When SrCaO₄ (space group C2) (ε_biax = +1.5% in the (001) plane) is calculated with r2SCAN-L, the elastic strain energy is 2.209 meV per atom and the direction-averaged in-plane stress σ_ip (positive for tension) is 2.107 GPa.